Crystal	Symmetry	Functional	Result
tetragonal Ba₂Mn₂SbPF₂	No. 99	r2SCAN	density 5.27 g/cm³; energy above competing phases 16 meV/atom; cohesive energy 4.43 eV/atom
orthorhombic LuNiB₄ (lutetium nickel boride)	No. 65	r2SCAN	density 8.34 g/cm³; energy above competing phases 5 meV/atom; cohesive energy 6.22 eV/atom; states at Fermi level 0.32 per eV per atom
rhombohedral Ba₂ZnTeO₆	No. 166	r²SCAN, averaged at 300 K	mean hole mass 2.34 mₑ
monoclinic SiTeSe	No. 9	r²SCAN+rVV10	density-of-states mass of the electrons 1.15 mₑ; electron mass in the lightest direction 0.48 mₑ; electron mass in the heaviest direction 0.89 mₑ; electrons' distance to the next band at their edge 0.12 eV; density-of-states mass of the holes 1.08 mₑ; hole mass in the lightest direction 0.49 mₑ